Computed values

Crystal; Symmetry; System; Theory; Remark; Result
Cu; Fm-3m; Mo-O pair (Mo on Cu's site and interstitial O), 108-site supercell; PBEsol on rescaled r2SCAN geometries; not checked against measurements; binding energy of the lowest-energy configuration found (positive = attractive) 0.730 eV
Ir adatom on a free-standing 1T-HfSe2 monolayer with a nearest-neighbour Se divacancy across the layer, one vacancy in the top and one in the bottom face; -; -; rev-vdW-DF2 on r2SCAN+rVV10 geometries; "the same calculation in r2SCAN+rVV10 missed its lab check; the empty opening is metastable"; "adsorption energy at the most stable site, relative to the isolated atom (positive = bound) 8.61 eV; transition-state energy relative to the isolated atom, for passage through the sheet -7.18 eV; ΔE at the most stable site, relative to an adatom on the defect-free sheet -3.22 eV; energy at the top of the pass-through path measured from the adatom state on the pristine monolayer -1.80 eV"
Mn adatom on a free-standing 1T-TiS2 monolayer with a nearest-neighbour S divacancy across the layer, one vacancy in the top and one in the bottom face; -; -; HSE06+rVV10 on r2SCAN+rVV10 geometries; "the same calculation in r2SCAN+rVV10 missed its lab check; includes a lasting relaxation of the sheet; the empty opening is metastable"; "adsorption energy at the most stable site, relative to the isolated atom (positive = bound) 2.96 eV; transition-state energy relative to the isolated atom, for passage through the sheet -1.53 eV; ΔE at the most stable site, relative to an adatom on the defect-free sheet -0.03 eV; energy at the top of the pass-through path measured from the adatom state on the pristine monolayer 1.40 eV"
lone Re atom on a one-layer-thick, defect-free h-BN membrane without a substrate; -; -; HSE06+rVV10 on r2SCAN+rVV10 geometries; "the same calculation in r2SCAN+rVV10 missed its lab check; a second code binds it more weakly"; "adsorption energy at the most stable site, relative to the isolated atom (positive = bound) 0.21 eV; transition-state energy relative to the isolated atom, for passage through the sheet 5.13 eV"
individual Ti atom on a free-standing 1H-WSe2 membrane with a hole of one W atom and the six Se atoms bonded to it; -; -; r2SCAN+rVV10; "this method missed its lab check; includes a lasting relaxation of the sheet; the empty opening is metastable"; "adsorption energy at the most stable site, relative to the isolated atom (positive = bound) 6.69 eV; energy at the most stable site relative to bulk Ti -1.81 eV; ΔE at the most stable site, relative to an adatom on the defect-free sheet -5.14 eV"
one Sb atom on a freestanding ML h-BN membrane with a tetra-vacancy (N site and its three nearest-neighbour sites empty); -; -; HSE06+rVV10 on r2SCAN+rVV10 geometries; the same calculation in r2SCAN+rVV10 missed its lab check; "adsorption energy at the most stable site, relative to the isolated atom (positive = bound) 6.96 eV; ΔE at the most stable site, relative to an adatom on the defect-free sheet -6.79 eV"
single Ru atom on freestanding 1H-MoS2 monolayer with two adjacent S vacancies in the top S layer; -; -; rev-vdW-DF2 on r2SCAN+rVV10 geometries; the same calculation in r2SCAN+rVV10 missed its lab check; "adsorption energy at the most stable site, relative to the isolated atom (positive = bound) 5.33 eV; transition-state energy relative to the isolated atom, for passage through the sheet -2.54 eV; ΔE at the most stable site, relative to an adatom on the defect-free sheet -2.13 eV; energy at the top of the pass-through path measured from the adatom state on the pristine monolayer 0.66 eV"
Ni single atom on suspended monolayer h-BN with a single V_B defect; -; -; rev-vdW-DF2 on r2SCAN+rVV10 geometries; the same calculation in r2SCAN+rVV10 missed its lab check; "adsorption energy at the most stable site, relative to the isolated atom (positive = bound) 8.08 eV; transition-state energy relative to the isolated atom, for passage through the sheet -7.22 eV; ΔE at the most stable site, relative to an adatom on the defect-free sheet -6.97 eV; energy at the top of the pass-through path measured from the adatom state on the pristine monolayer -6.11 eV"
one Sc atom on free-standing graphene with a six-atom hole (one ring) whose 6 rim atoms each carry one H; -; -; RPBE on r2SCAN+rVV10 geometries; the same calculation in r2SCAN+rVV10 missed its lab check; "adsorption energy at the most stable site, relative to the isolated atom (positive = bound) 1.31 eV; transition-state energy relative to the isolated atom, for passage through the sheet -0.30 eV; ΔE at the most stable site, relative to an adatom on the defect-free sheet -0.45 eV; energy at the top of the pass-through path measured from the adatom state on the pristine monolayer 0.55 eV"
single Ga atom on free-standing monolayer 1H-MoS2 with one S of the top layer substituted by O; -; -; RPBE on r2SCAN+rVV10 geometries; the same calculation in r2SCAN+rVV10 missed its lab check; "adsorption energy at the most stable site, relative to the isolated atom (positive = bound) 1.04 eV; transition-state energy relative to the isolated atom, for passage through the sheet 4.28 eV; ΔE at the most stable site, relative to an adatom on the defect-free sheet -0.28 eV; energy at the top of the pass-through path measured from the adatom state on the pristine monolayer 5.03 eV"
single Al atom on free-standing monolayer 1H-MoSe2 with one Se of the top layer substituted by O; -; -; rev-vdW-DF2 on r2SCAN+rVV10 geometries; the same calculation in r2SCAN+rVV10 missed its lab check; "adsorption energy at the most stable site, relative to the isolated atom (positive = bound) 2.20 eV; transition-state energy relative to the isolated atom, for passage through the sheet 0.89 eV; ΔE at the most stable site, relative to an adatom on the defect-free sheet -0.94 eV; energy at the top of the pass-through path measured from the adatom state on the pristine monolayer 2.16 eV"
one K atom on free-standing monolayer 1T-PtS2 with two S vacancies, one in each face and as close as they can be; -; -; HSE06+rVV10 on r2SCAN+rVV10 geometries; "the same calculation in r2SCAN+rVV10 missed its lab check; the empty opening is metastable"; "adsorption energy at the most stable site, relative to the isolated atom (positive = bound) 3.45 eV; transition-state energy relative to the isolated atom, for passage through the sheet 0.13 eV; ΔE at the most stable site, relative to an adatom on the defect-free sheet -1.35 eV; energy at the top of the pass-through path measured from the adatom state on the pristine monolayer 2.22 eV"